First-principles data

OH-terminated α-cristobalite SiO2(101) bearing 4.9 single Si–OH groups per square nanometer, C atom (in C12H33N4Ti; bonded to 3 H and N; one of 4 alike) of reacted Ti(NEtMe)4 (turned into C12H33N4Ti (with H from the slab, on O)), areal coverage of 0.61 per square nanometer
functional: r2SCAN+rVV10
remark: other products may be lower
shortest bond length C-H: 1.09 Å
longest bond length C-H: 1.10 Å
bond length C-N: 1.45 Å
height above the adsorbate-free surface's top heavy atom: 4.5 Å

Mo(110)-(2×1) with 0.5 ML of O in threefold hollow sites, C atom (bonded to 3 H and C; one of 4 alike) of intact adsorbed SiH3(NiPr2), areal coverage of 0.89 per square nanometer
functional: r2SCAN+rVV10
remark: at best metastable, as a reacted form is lower
shortest bond length C-H: 1.09 Å
longest bond length C-H: 1.10 Å
bond length C-C: 1.53 Å
height above the adsorbate-free surface's top heavy atom: 2.8 Å

bare Ru(0001), C atom (in C13H17HfO; bonded to 3 H and C; C-C 1.49 Å) of reacted Hf(MeCp)2Me(OMe) (split into C13H17HfO (on Ru) and CH3 (on Ru)), coverage 0.63 per nm²
functional: r2SCAN+rVV10
remark: other products may be lower
shortest bond length C-H: 1.09 Å
longest bond length C-H: 1.10 Å
height above the adsorbate-free surface's top heavy atom: 3.4 Å

bare Rh(111) surface, C atom (bonded to 3 H and Si; one of 3 alike) of intact adsorbed SiMe3Cl, areal coverage of 1.01 per square nanometer
functional: r2SCAN+rVV10
remark: at best metastable, as a reacted form is lower
shortest bond length C-H: 1.09 Å
longest bond length C-H: 1.10 Å
bond length C-Si: 1.85 Å
height above the adsorbate-free surface's top heavy atom: 3.4 Å